Calculated properties

Formula & Case & Method & Remark & Result \\
\hline
Si at the Σ13 (510)[001] symmetric tilt grain boundary in fcc Cu & substituting on the most compressed Cu site, one solute atom per 0.98 nm² & DFT-r2SCAN & this method missed its lab check & segregation energy from a substitutional site in bulk Cu (negative if bound) -0.29 eV \\
Br at the coincidence interface of Cu(111) with bcc Ta(110) & 1 solute per 0.78 nm², 14:10 surface unit cell match, twist angle 10.2°, Ta strain 3.1% and -2.7% & DFT-r2SCAN & not checked against measurements; an idealized interface, with no sites tried inside the Ta & segregation energy from a substitutional site in bulk Cu (negative if bound) (most stable site) -0.79 eV \\
La solute at the CSL-matched Cu(111)‖Ru(0001) interface & 1 solute per 0.72 nm², 13:12 surface unit cell match, twist angle 16.1°, Ru strain -2.7% and -2.7% & DFT-PBEsol & not checked against measurements; an idealized interface, with no sites tried inside the Ru & segregation energy from a substitutional site in bulk Cu (negative if bound) (most stable site) -1.14 eV \\
Ag at the coincidence interface of Cu(111) with W(110) & substituting on the most compressed Cu site, one solute atom per 1.11 nm², matched at 10:8 surface cells, rotated by 5.3°, W strained by -0.3% and -2.3% & DFT-r2SCAN & not checked against measurements; an idealized interface, with no sites tried inside the W & segregation energy from a substitutional site in bulk Cu (negative if bound) 0.01 eV \\
Nb at the Cu(111)‖3C-SiC(111) coincidence interface, SiC being Si-terminated & substituting on the most open Cu site, one solute atom per 0.72 nm², matched at 13:9 surface cells, rotated by 13.9°, SiC strained by -1.4% and -1.4% & DFT-r2SCAN & not checked against measurements; an idealized interface, with no sites tried inside the SiC & segregation energy from a substitutional site in bulk Cu (negative if bound) -0.64 eV \\
P at the coincidence interface of Cu(111) with two sheets of graphene & one solute atom per 0.66 nm², matched at 12:13 surface cells, rotated by 16.1°, graphene strained by -1.5% and -1.5% & rev-vdW-DF2 & not checked against measurements; an idealized interface, with no sites tried inside the graphene & segregation energy from a substitutional site in bulk Cu (negative if bound) (most stable site) -0.82 eV \\
Ti at the coincidence interface of Cu(111) with two sheets of 2H-MoS2 & interfacial solute density of one atom per 1.04 nm², 19:12 surface cells in coincidence at 6.6°, MoS$_{2}$ side strained by -0.2% and -0.2% & r²SCAN+rVV10 & not checked against measurements; an idealized interface, with no sites tried inside the MoS2 & segregation energy from a substitutional site in bulk Cu (negative if bound) (most stable site) -0.61 eV \\
S at the coincidence interface of Cu(111) with Mo(110) & one solute atom per 1.11 nm², matched at 10:8 surface cells, rotated by 5.3°, Mo strained by 0.3% and -1.7% & DFT-r2SCAN & not checked against measurements; an idealized interface, with no sites tried inside the Mo & segregation energy from a substitutional site in bulk Cu (negative if bound) (most stable site) -0.73 eV \\